Q: What does DFT (r2SCAN) give for a Zn atom (bonded to 5 O; 3.41 Å from the defect) at an O vacancy (charge +2; the missing O was bonded to 2 In and 2 Ga; nearest metals Ga at 2.3 Å, In at 2.3 Å, Ga at 2.6 Å, In at 2.6 Å and In at 3.4 Å) in non-crystalline In–Ga–Zn oxide with [In]:[Ga]:[Zn] = 4:2:3 (remark: such values missed their lab check; a learned potential made the glass)?
A: The quadrupole coupling C_Q of ⁶⁷Zn is 16.4 MHz and the field-gradient asymmetry η is 0.41.

Q: What does r2SCAN+rVV10 give for wurtzite-structure AlN with 33.3% of its cation sites occupied by Sc ((0001) film at +1% biaxial strain, one quasi-random Al32Sc16N48 cell, lowest unconstrained path found for polarization reversal in 48 formula units)?
A: The volume per cation site (at the transition state) is 23.17 Å³, the c/a ratio (at the transition state) is 1.497 and the calculated band gap (at the transition state) is 3.16 eV.

Task: estimate the HSE06+rVV10 on r2SCAN+rVV10 geometries result for one Rh atom on free-standing graphene with a four-atom hole (one C and its three neighbours) whose 6 rim atoms each carry one H (remark: the same calculation in r2SCAN+rVV10 missed its lab check; a lower state that displaces an atom of the sheet isn't counted).
Answer: binding energy (at its deepest site, against the free atom, positive if bound) 2.57 eV and energy relative to an adatom on the pristine sheet (at its deepest site) -1.30 eV

Task: estimate the DD-r2SCAN result for an Al interstitial defect in diamond cubic silicon (space group Fd-3m) (net spin 1 μB at charge +2 and 0 μB at charge +1) (remark: such values missed their lab check).
Answer: vertical emission energy if radiative (electron capture at charge +2) 0.93 eV, vertical photoionization energy (electron release from charge +1) 0.95 eV, vertical emission energy if radiative (hole capture at charge +1) 0.19 eV and vertical photoionization energy (hole release from charge +2) 0.21 eV